Simulation summary

MACE-MPA-0 (machine-learned potential) predicts that CdZn₃ intermetallic [Pmm2, No. 25] (+1.6% uniaxial strain along [010], other dimensions held) has an energy relative to the unstrained cell of 1.153 meV/atom and a uniaxial stress, positive in tension of 1.305 GPa.
SevenNet-0 (machine-learned potential) gives strontium zirconium gallium antimonide (SrZrGaSb) [Amm2, No. 38] (+2% uniaxial strain along [100]) (remark: doubtful: it relaxed to a cell whose proportions differ from the given one's by over 8%) an energy relative to the unstrained cell of 1.350 meV/atom and a uniaxial stress, positive in tension of 0.756 GPa.